{"formula": "normal Al-O bond near the interface of a-Al2O3 on a MoS2 monolayer", "case": "2.1 Å into the amorphous Al2O3 from interface 1, total charge 0, reaction: Al-O + H2 → Al-H + H-O", "xc": "RPBE + transition-state theory with a kT/h prefactor", "remark": "one path at one site in one model; may include a change elsewhere in the stack; the end differs between HSE06 and r2SCAN; not checked against measurements", "log10 of the reverse-reaction rate per second with zero-point vibrational energy correction, 125 °C": 6.7, "log10 of the reverse-reaction rate per second with zero-point vibrational energy correction, 400 °C": 9.5}
{"formula": "amorphous In-Ga-Zn oxide (In:Ga:Zn = 1:3:2)", "case": "Ga atom (bonded to 4 O; 3.86 Å from the defect) at interstitial H (charge -1; as H on metal; nearest metals Zn at 1.7 Å, Zn at 1.7 Å, Ga at 2.6 Å, Ga at 3.0 Å and Zn at 3.6 Å)", "xc": "LAK on r²SCAN geometries", "remark": "such values missed their lab check; a learned potential made the glass; usually not the lowest form at this charge", "quadrupole interaction constant C_Q of the ⁷¹Ga nucleus [MHz]": -20.6}
{"formula": "sulfur in-diffusion at the stepped Mo(321) surface", "case": "θ = 1.8 S atoms nm⁻², penetration from the preferred surface site to the preferred site 2.15–4.3 Å deep", "xc": "r²SCAN+rVV10 + harmonic transition-state theory on rescaled rev-vdW-DF2 geometries and vibrations", "remark": "not checked against measurements; rough, as the saddle is mainly a motion of other atoms; the saddle leads to a state with a displaced host atom", "log10 k (k in s⁻¹) at 200 °C": -64.2, "log10 k (k in s⁻¹) at 300 °C": -50.8, "log10 k (k in s⁻¹) at 400 °C": -41.4}
{"formula": "intermetallic PtAl2", "sg": "Fm-3m, #225", "case": "Si diffusing by the vacancy mechanism, substituting for Al, as a complex with a vacant Al site", "xc": "optB86b-vdW on r²SCAN geometries", "remark": "the same calculation in r2SCAN missed its lab check", "activation energy for diffusion with a frozen-in vacancy concentration [eV]": 1.22}
{"formula": "freestanding Hf0.5Zr0.5O2 membrane with (112) faces and 8 cation layers, derived from the tetragonal P42/nmc polymorph", "case": "indexed using lattice parameters 3.6, 3.6 and 5.2 Å, Hf planes alternating with Zr planes, 1 exchange(s) of type O → 2 Cl per 37 Å² on each of the two surfaces", "xc": "r²SCAN+rVV10", "remark": "not checked against measurements; it may have no barrier to the lower form; only metastable", "effective CN in cation plane 7, counted from the surface of higher vacuum energy": 6.1, "effective CN in cation plane 8, counted from the surface of higher vacuum energy": 5.8}
{"formula": "gallium vacancy near the interface of SiO2 with the two polar faces of GaN", "case": "3.9 Å into GaN from interface 2, N-face GaN (000-1) / SiO2, 4-fold N coordination", "xc": "DFT-HSE06", "remark": "one site in one model; the defect moves or rebonds away from this site; this method missed its lab check", "Fermi contact coupling of 14N at the atom carrying the most spin, charge state +4 [MHz]": 34.0}
{"formula": "clean Pt(111) surface", "case": "O atom (in CO; bonded to C) of the adsorbed product of the step Ni(CO)4 → Ni(CO)3* + CO*, 0.94 nm⁻² coverage", "xc": "RPBE ΔSCF on r²SCAN+rVV10 geometries", "remark": "not checked against measurements; the program warned about the relaxation's electronic state; the product may have lower forms", "ΔBE(O 1s) vs. O bonded to C in Ni(CO)4(g) (adsorbate-free surface work function Φ added) [eV]": -4.16}
{"formula": "Ni3Si", "sg": "Pm-3m", "case": "Ir migration by the vacancy mechanism, on Ni's site, paired with a vacancy of Ni", "xc": "PBEsol on r²SCAN geometries", "remark": "not checked against measurements", "vacancy–solute binding energy, positive for attraction [eV]": 0.16}